When CsPdO6I in P312 is calculated with HSE, the calculated max. energy gap near E_F is 3.292 eV and the calculated highest occupied to lowest unoccupied eigenvalue gap is 3.292 eV.

We ran r²SCAN on a (11-20)-oriented InAuPdLa surface in R3m (slab thickness = 7.1 Å) and found that its density of states within about 0.2 eV of the Fermi energy is 0.554 states/eV per atom.

When MoNb2ZrS8 in Imm2 is calculated with MS-B86bl (remark: doubtful: a missing or small moment may come from starting with too little spin, or none), the maximum site-projected spin moment is 0.001 μ_B.

When a neutral missing N atom in Mg2Ca6N in Fm-3m (36-atom supercell, elemental reference states) is calculated with rMS-RPBEl (remark: doubtful: it includes the strain energy of another functional's geometry), the defect formation enthalpy ΔH_f is 2.32 eV.

We ran HSE on the (110) surface of Sr2P2O7 in C2/m (11.4 Å film) and found that its ionization potential is 6.53 eV.

We ran MACE-MPA-0 (machine-learned potential) on Pd2Co3 in P-6m2 and found that its shear modulus (VRH average) is 68.31 GPa, its E_Hill is 181.8 GPa, its elastic modulus C11 is 287.6 GPa, its elastic modulus C12 is 145.7 GPa, its elastic modulus C13 is 106.2 GPa and its elastic modulus C33 is 321.0 GPa.

When W-site In in WO2 in Fm-3m (1 out of 8) is calculated with DFT-LDA, the density of states within about 0.4 eV of the Fermi energy is 1.031 states/eV per atom.

We ran HISS on Ag substituting for Zn (site 2 of 3) in Sr2AuZn4Sn3 in C222 (1 in 12) and found that its density of states within about 0.4 eV of the Fermi energy is 0.268 states/eV per atom.

We ran r²SCAN on the neutral C interstitial in ZnCuIrY3Mg3 in P3 (27-atom supercell, elemental reference states) and found that its defect formation enthalpy ΔH_f is 0.57 eV.

We ran r²SCAN on Ta-site W in NiFe3Ta2 in R-3m (1 out of 8) (remark: doubtful: it includes the strain energy of another functional's geometry) and found that its substitution energy E_sub is 0.73 eV.

We ran r2SCAN+SOC on SnAg7Au3 in P3m1 and found that its density of states within about 0.4 eV of the Fermi energy is 0.281 states/eV per atom.

We ran r²SCAN on a (1 0 0)-oriented BiIrS surface in Pca21 (slab thickness = 12.3 Å) and found that its surface energy per unit area is 1.01 J/m2.

We ran DFT-LDA on Si-site Ga (next to 6 Ti and 3 Zr) in TiZrSi in P31m (1 out of 9) and found that its density of states within about 0.4 eV of the Fermi energy is 0.898 states/eV per atom.

We ran GGA-PBEsol on Ti2GeO6 in C222 (remark: doubtful) and found that its average distance from Ge to its 4 nearest neighbors is 1.743 angstrom.

When Ni-site As in Ta2NiO6 in P42/mnm (1 out of 4) is calculated with GGA-PBEsol, the total magnetization of the cell is 5 μ_B and the maximum site-projected spin moment is 1.401 μ_B.

We ran r2SCAN+rVV10 on a neutral missing O atom (next to 1 Mn and 1 W) in WMn2Ba3O9 in P-3m1 (30-atom supercell, elemental reference states) (remark: doubtful: it includes the strain energy of another functional's geometry) and found that its defect formation enthalpy ΔH_f is 5.14 eV.

We ran r2SCAN+rVV10 on Ge-site C in hexagonal GeSb4Te7 (1 out of 4) and found that its lattice parameter along the a axis is 4.261 angstrom, its unit cell dimension c is 24.06 angstrom, its avg. dopant–NN distance (6 neighbors) is 2.913 angstrom and its change in average atomic volume is -0.539 %.

We ran GGA-PBEsol on a (1 0 1)-oriented Zn4NiZr5 surface in P4/mmm (slab thickness = 9.6 Å) and found that its surface energy per unit area is 1.97 J/m2.

When a neutral Mo vacancy (site 4 of 4) in TaMo3 in P4/mmm (32-atom cell, Ta-rich) is calculated with r2SCAN+SOC (remark: doubtful: it includes the strain energy of another functional's geometry), the defect formation enthalpy ΔH_f is 3.51 eV.

We ran r²SCAN on a (1 0 0)-oriented NaCsSb surface in I4/mmm (slab thickness = 8.2 Å) and found that its work function Φ is 2.68 eV.

We ran r²SCAN on a sheet of Ga3TeSeS (remark: doubtful) and found that its ionization potential is 5.48 eV.

We ran GGA-PBEsol on neutral antisite In on the La sublattice (10-fold site) in InZn2La4 in R-3m (28-site supercell) and found that its avg. 1NN radial relaxation around the defect (+ outward, − inward) is -0.153 angstrom and its maximum atomic displacement in the host lattice is 0.633 angstrom.

When a neutral missing C atom (next to 3 Ta and 3 Ti) in Al2Ta5TiC4 in P-3m1 (48-site supercell) is calculated with HSE, the density of states within about 0.4 eV of the Fermi energy is 0.187 states/eV per atom.

When a (001) film of Ga4Ir2Sc3 (≈14-Å-thick layer, indices in the ordered crystal's lattice basis) is calculated with GGA-PBEsol, the lattice parameter along the a axis is 4.389 angstrom, the b lattice parameter is 9.816 angstrom, the average nearest-neighbor distance is 2.610 angstrom and the height difference Δz between the highest and lowest atoms is 12.35 angstrom.

We ran HSE on InScTe2 in R3m and found that its density of states within about 0.4 eV of the Fermi energy is 0.157 states/eV per atom.

We ran MVS on a (111) film of GaMg3 (approximately 12 Å thick, with In on the outermost Ga sites) and found that its calculated energy gap is 0.00 eV.

When the (10-11) surface of Rh4Co in R-3m (9.2 Å film) is calculated with BEEF-vdW (remark: doubtful: it includes the strain energy of another functional's geometry), the surface energy per unit area is 2.29 J/m2.

We ran HSE on S-site Te in Sc2SbS in R-3m (1 out of 7) (remark: doubtful: it includes the strain energy of another functional's geometry) and found that its substitution energy E_sub is 1.44 eV.

When AuSrP in P213 is calculated with SevenNet-0 (machine-learned potential), the volume per atom is 24.8 A^3/atom.

We ran HSE on a (11-20)-oriented SnAu2Sb surface in R3m (slab thickness = 10.3 Å) (remark: doubtful) and found that its density of states within about 0.2 eV of the Fermi energy is 0.303 states/eV per atom.

We ran r2SCAN+rVV10 on a neutral Al-on-Cu antisite in Ti4CuAl in P4/mmm (24-atom cell, from the pure elements) (remark: doubtful: it includes the strain energy of another functional's geometry) and found that its defect formation enthalpy ΔH_f is -0.38 eV.

We ran HSE on a (101) film of Ca5Ag4Zn (about 7 Å thick ({510} on the underlying cubic axes), with Cu for the outermost Ag) and found that its work function Φ is 3.15 eV.